Simulation summary

crystal  system  functional  smallest distance between an sulfur atom and any tungsten atom [Å]  net Bader charge of the S solute atom [e]  GB expansion along the plane normal, referenced to the clean GB [Å]
S at the Σ5 symmetric tilt GB in bcc W with boundary plane (310) and tilt axis [001]  interstitial, 1.26 solute atoms per nm²  DFT (r2SCAN)  2.36  -1.44  0.10